* CNb [Fm3̄m], vacancy-mediated Sn diffusion, substitutional on the Nb site, paired with V_Nb: DFT-r2SCAN (remark: this method missed its lab check; an upper bound) diffusion activation energy at constant vacancy concentration 4.67 eV